We ran RPBE//rev-vdW-DF2 on the decomposition AlBrCl2* → AlCl2* + Br* over Al-terminated γ-TiAl(110) (remark: this method puts whole depositions too far uphill) and found that its ΔE_rxn (species adsorbed separately) is 0.05 eV. When the reaction AlH(N(CH3)2)2* → AlH(N(CH3)2)* + N(CH3)2* on Al-terminated RuAl(100) is calculated with rev-vdW-DF2 (remark: this method puts whole depositions too far uphill), the ΔE_rxn (species adsorbed separately) is 0.87 eV.